According to WC, Mn5Co (space group P-62m) has a D(E) averaged from about 0.2 eV below to about 0.2 eV above EF of 1.229 states/eV per atom.
At the DFT-r2SCAN level, U4Te3O4 (space group I4/mmm) (remark: doubtful) shows a D(E) averaged from about 0.4 eV below to about 0.4 eV above EF of 0.856 states/eV per atom and a spin polarisation of the electronic states near the Fermi level of 98.84 %.
At the DFT-r2SCAN level, In4AlN4As (space group R3m) (+1.2% uniaxial strain along [0001]) shows an average Poisson strain of -0.305 %.
According to rVV10, Zr2NbMoS8 (space group Imm2) has a D(E) averaged from about 0.4 eV below to about 0.4 eV above EF of 0.351 states/eV per atom.
At the DFT-r2SCAN level, Sr2TiPtO6 (space group P4/mcc) shows a ΔHf of -2.58 eV/atom.
At the SevenNet-l3i5 (machine-learned potential) level, K2NbVS4 (space group P-6m2) (remark: without LO-TO splitting) shows a highest Γ-point phonon frequency of 373 cm^-1.
At the DFT (LDA) level, Sc3Ga2Al3P8 (space group Cmm2) (-1.6% biaxial strain in the (001) plane) (remark: doubtful) shows a harmonic mean of the directional hole effective masses of 1.129 mₑ.
According to LDA+U, murdochite-type Mg6MnO8 has a theoretical band gap of 2.77 eV.
At the evGW0@PBEsol level, Na2BiSbO4 (space group C2) shows a theoretical lowest direct band-gap energy E_dir of 2.267 eV.
At the DFT-r2SCAN level, ordered Cd0.75Mg0.25S0.5Te0.5 (space group Pmm2) (-0.8% biaxial strain in the (100) plane) shows an average volume per atom of 29.1 Å^3/atom.
According to WC, Ni6ZnIn (space group P-6m2) (no spin) (remark: doubtful: it includes the strain energy of another functional's geometry) has an E − E(FM start) of 5.80 meV per Ni atom.
According to HSE06+D3, ordered TiBr1.5Cl0.5I (space group Pm) has a unit-cell parameter a of 6.773 Å, a cell length b of 6.039 Å, a lattice parameter c of 6.954 Å, a crystal density of 4.059 g/cm3, a mean nearest-neighbour (NN) spacing of 2.540 Å and a β (conventional cell) of 116.0 °.
At the DFT-r2SCAN level, Li7Nb12S24 (space group P-1) shows a lowest Γ-point phonon frequency excluding acoustic modes (imaginary reported as negative) of 39.63 cm^-1.
According to DFT-r2SCAN, InGaAl8As4P6 (space group Pm) has a theoretical band gap of 1.71 eV.
At the DFT-PBEsol level, Gd3Pb7 (space group Cmmm) (on the lattice of Gd3Sn7) shows a longitudinal wave velocity of the polycrystalline aggregate of 3.272 km/s, a polycrystalline shear wave velocity of 1.733 km/s and a Debye temperature from elastic constants of 196.3 K.
According to GAM, Ti2GaC (space group R3m) (+1% uniaxial strain along [1-100]) has a D(E) averaged from about 0.2 eV below to about 0.2 eV above EF of 0.321 states/eV per atom and an average band velocity magnitude at EF of 4.499 10⁵ m/s.